| compound | space group | case | functional | remark | substitution energy [eV] |
|---|---|---|---|---|---|
| NbMoS4 | P-6m2 | Ta substituting for Mo, 1 in 4 | MACE-MPA-0 (machine-learned potential) | doubtful: it includes the strain energy of another functional's geometry | -0.69 |
| cadmium mercury telluride Cd2HgTe3 | Pm | zinc at the cadmium position (site 4 of 4), 1/8 substitution | DFT (PBEsol) | - | 0.03 |
| zinc-blende ZnS | F-43m | In substituting for Zn, 1 in 16 | MACE-MPA-0+D3(BJ) (machine-learned potential) | - | 0.64 |
| ordered AlP0.75As0.25 | Amm2 | mercury at the aluminum position (next to 4 P), 1-in-16 doping, with -1.2% equibiaxial strain parallel to (001) | DFT (PBEsol) | doubtful: it includes the strain energy of another functional's geometry | 2.11 |
| scandium indium gallium oxide ScInGa2O6 | P-3m1 | germanium at the gallium position, 1/6 substitution | DFT (PBEsol) | - | 1.82 |
| C | Fd-3m | Al substituting for C, 1 in 32 | DFT (r2SCAN) | - | 7.06 |
| TaMoS3Se | P3m1 | bismuth at the sulfur position (site 1 of 3), 1/12 substitution | r2SCAN+D3(BJ) | - | 2.56 |
| tungsten telluride WTe2 | Pmn2_1 | chlorine at the tellurium position (site 3 of 4), 1/16 substitution | optB88-vdW | doubtful: it includes the strain energy of another functional's geometry | -0.79 |
| Ge3N4 | I-43d | silicon at the nitrogen position, 1/16 substitution | DFT (PBE) | doubtful | 2.75 |
| α-AgGaO2 | R-3m | N substituting for O, 1 in 14 | DFT (r2SCAN) | - | 4.54 |
| Ga2AlSb3 | P3m1 | Zn substituting for Al, 1 in 4 | PBE+D3 | doubtful: it includes the strain energy of another functional's geometry | 0.47 |
| AlCu | P63/mmc | Au substituting for Cu, 1 in 18 | MACE-MPA-0 (machine-learned potential) | - | -0.28 |